## low-density non-crystalline InGaZnO4 (mass density 4.75 g/cm³), O atom (neighbours Zn at 1.99 Å (which has 4 O), Zn at 2.12 Å (4 O), In at 2.13 Å (3 O), In at 2.19 Å (5 O); 2.62 Å from the defect) at an O vacancy (charge +1; the missing O was bonded to 3 In and 1 Ga; nearest metals In at 2.3 Å, Ga at 2.3 Å, In at 2.4 Å, In at 2.5 Å and In at 3.6 Å)
r2SCAN results
remark: a learned potential made the glass; this form is never the stable one in HSE06
local s spin magnetization inside the PAW sphere: 0.004 electrons
p-orbital spin population in the atom's PAW sphere: 0.050 electrons